hexagonal GaZnMn4N2 in P-6m2, no. 187 was studied in PET-OMat-S (machine-learned potential), where its G_VRH equals 77.50 GPa, its E_Hill equals 199.4 GPa, its C11 equals 260.4 GPa, its C12 equals 104.8 GPa, its C13 equals 109.5 GPa and its C33 equals 234.3 GPa.
Within MACE-MPA-0 (machine-learned potential), orthorhombic PbSiGe2 in Pmm2, no. 25 is found to have a G_VRH of 17.68 GPa, an E_Hill of 47.16 GPa, a Poisson's ratio (Voigt–Reuss–Hill average) of 0.334, a longitudinal sound speed in the polycrystalline material of 3.446 km/s, a polycrystalline shear wave velocity of 1.721 km/s and an elastic Debye temperature θD of 192.9 K.
hexachlorobenzene (C6Cl6) was studied in rVV10, where its G_VRH equals 6.59 GPa, its E_Hill equals 17.22 GPa and its Poisson's ratio (Voigt–Reuss–Hill average) equals 0.306.
Ce2Ru2Al2C in C2/m was studied in PET-OMat-S (machine-learned potential), where its G_VRH equals 38.22 GPa, its E_Hill equals 100.4 GPa, its Poisson's ratio (Voigt–Reuss–Hill average) equals 0.313, its longitudinal sound speed in the polycrystalline material equals 4.527 km/s, its polycrystalline shear wave velocity equals 2.362 km/s and its elastic Debye temperature θD equals 294.9 K.
Within MACE-MPA-0 (machine-learned potential), Mn5PtCo6 in Cmmm is found to have a G_VRH of 71.42 GPa, an E_Hill of 188.3 GPa, a Poisson's ratio (Voigt–Reuss–Hill average) of 0.319, a longitudinal sound speed in the polycrystalline material of 5.350 km/s, a polycrystalline shear wave velocity of 2.760 km/s and an elastic Debye temperature θD of 400.2 K.
hexagonal InTi4SiC2 in P-6m2, no. 187 was studied in PET-OMAD-S (machine-learned potential), where its G_VRH equals 99.31 GPa, its E_Hill equals 241.9 GPa, its C11 equals 272.5 GPa, its C12 equals 79.74 GPa, its C13 equals 78.09 GPa and its C33 equals 270.8 GPa.
Within SevenNet-l3i5 (machine-learned potential), rhombohedral Zr4C2PO in R-3m, no. 166 is found to have a G_VRH of 71.78 GPa, an E_Hill of 191.8 GPa, a C11 of 312.9 GPa, a C12 of 158.9 GPa, a C13 of 144.1 GPa and a C33 of 248.9 GPa.
Ir7Ga in Fm-3m was studied in rev-vdW-DF2, where its G_VRH equals 179.5 GPa, its E_Hill equals 456.5 GPa, its C11 equals 509.2 GPa, its C12 equals 244.6 GPa, its C44 equals 220.2 GPa and its Poisson's ratio (Voigt–Reuss–Hill average) equals 0.271.